First-principles data

orthorhombic CaSn2Se3 (space group Immm, #71) was studied in DFT-PBEsol, where its hole mass (harmonic mean over directions) equals 0.122 m_e.
Within HISS, In6GaSb7 (space group R3) is found to have a calculated band gap of 0.76 eV.
hexagonal TiVIr6 (space group P-6m2, #187) was studied in DFT-PBEsol, where its volume equals 13.9 Å³ per atom.
Within PBEsol+SOC, tetragonal NpNi2Si2 (space group I4/mmm, #139) (+2.25% biaxial strain in (110), no Poisson relaxation) is found to have a density of states within about 0.4 eV of the Fermi level of 1.541 states/eV per atom, a largest spin moment on one atom of 3.074 μB and a largest orbital moment on one atom, in size of 3.335 μB.
Cd3HgZn4Te8 (space group R3m) was studied in PET-OMat-S (machine-learned potential) (remark: without LO-TO splitting), where its highest zone-center phonon equals 179 cm⁻¹.
tetragonal Li5CoSeO2 (space group P4/mmm, #123) was studied in DFT-PBEsol (remark: doubtful), where its electron effective mass equals 2.32 electron masses.
Within optB88-vdW, monoclinic C4H9PO4Se (space group Pc, #7) is found to have a hole mass (harmonic mean over directions) of 1.610 m_e.
15R-zinc sulphide (uniaxial strain ε = +0.75% along [0001]) was studied in DFT-HSE06, where its electron effective mass equals 0.20 electron masses. Measurements on unstrained ZnS (phase not stated) find an electron mass of 0.28 m_e (300 K).
Within DFT-PBEsol, TaTiNb5Pd (space group Immm) is found to have a formation energy of -0.06 eV per atom.
HfAgZn6 (space group P4/mmm) was studied in DFT-HSE06 (remark: doubtful: it includes the strain energy of another functional's geometry), where its formation energy equals -0.09 eV per atom.
Within PBEsol+DMFT, rhombohedral Ta3FeCo7Sn (space group R3m, #160) (at p = 6 GPa) is found to have a calculated band gap of 0.00 eV.
Ti2W5 (space group C2/m) was studied in DFT-PBEsol (remark: without LO-TO splitting), where its highest zone-center phonon equals 291 cm⁻¹.